Ba₂Au₅Ge (space group No. 44)
functional: r²SCAN
cell volume per atom: 27.5 Å^3/atom

MgCuGa₂ (space group No. 160)
functional: r²SCAN
cell volume per atom: 17.0 Å^3/atom